Simulation summary

Crystal & System & Method & Remark & Initial-state ΔBE(O 1s) vs. the O mean in the defect-free film [eV] & ΔE$_{B}$(O 1s, initial state) with respect to the same site in the defect-free cell [eV] \\
\hline
InGaZnO$_{4}$ in the amorphous phase & O atom (bonded to 3 In and 1 Zn; 3.33 Å from the defect) at an O vacancy (charge 0; the missing O was bonded to 3 In and 1 Ga; nearest metals In at 1.8 Å, In at 2.0 Å, In at 2.2 Å, Ga at 2.4 Å and Ga at 3.3 Å) & r2SCAN meta-GGA & not checked against measurements; a learned potential made the glass; with the core hole its sign may differ & -0.01 & -0.04 \\